r²SCAN with HSE06 band edges gives a V_Bi center in Hf3Ni4Bi4 (No. 121) (site 4e at 0 0 0.27, in the growth that favours it most) (remark: further charges may be stable) a formation energy with Fermi level at valence band top (charge +3) of 4.84 eV, a formation energy with Fermi level at valence band top (charge +2) of 4.40 eV, a formation energy with Fermi level at valence band top (charge +1) of 3.99 eV and a formation energy with Fermi level at valence band top (charge 0) of 4.33 eV.
r²SCAN+rVV10 with HSE06 band edges predicts that a V_Mo center in MoSeS (No. 164) (in the growth that favours it most) (remark: further charges may be stable) has a formation energy with Fermi level at valence band top (charge +1) of 4.01 eV, a formation energy with Fermi level at valence band top (charge 0) of 4.05 eV, a formation energy with Fermi level at valence band top (charge -1) of 4.42 eV, a formation energy with Fermi level at valence band top (charge -2) of 5.24 eV and a formation energy with Fermi level at valence band top (charge -3) of 6.40 eV.
r²SCAN with HSE06 band edges predicts that Cr on Bi's site in YBiO4 (P2/c) (in equilibrium with the phases into which the crystal would decompose) (remark: further charges may be stable) has a formation energy with Fermi level at valence band top (charge +1) of -0.58 eV and a formation energy with Fermi level at valence band top (charge 0) of 1.52 eV.
r²SCAN+rVV10 with HSE06 band edges gives vanadium substituting for Mg in wurtzite MgSe (in the growth that favours it most) a formation energy with Fermi level at valence band top (charge +3) of -0.27 eV, a formation energy with Fermi level at valence band top (charge +2) of -0.71 eV, a formation energy with Fermi level at valence band top (charge +1) of -0.66 eV, a formation energy with Fermi level at valence band top (charge 0) of 1.32 eV and a formation energy with Fermi level at valence band top (charge -1) of 5.21 eV.